Computed values

DFT-r2SCAN run on SrPd3Al5 in Cmcm finished: G = 38.8 GPa, E-modulus = 102 GPa, Poisson's ratio (μ) = 0.32, crystallographic density Dx = 5.31 g/cc, B = 94.5 GPa, universal elastic anisotropy index = 0.85
r2SCAN+rVV10 run on CdAs2 in I4122 finished: G = 21.9 GPa, E-modulus = 57.0 GPa, Poisson's ratio (μ) = 0.30, crystallographic density Dx = 5.83 g/cc, B = 46.7 GPa, universal elastic anisotropy index = 3.1; vs lab value: density = 5.8 g/cm³ (tetragonal)
DFT-r2SCAN run on m-Li2ZrO3 finished: G = 59.0 GPa, E-modulus = 150 GPa, Poisson's ratio (μ) = 0.27, crystallographic density Dx = 4.19 g/cc, B = 95.3 GPa, universal elastic anisotropy index = 2.4; vs lab value: density = 4.15 g/cm³
DFT-r2SCAN run on Ag4Au3 in Immm finished: G = 29.4 GPa, E-modulus = 81.7 GPa, Poisson's ratio (μ) = 0.39, crystallographic density Dx = 14 g/cc, B = 124 GPa, universal elastic anisotropy index = 1.0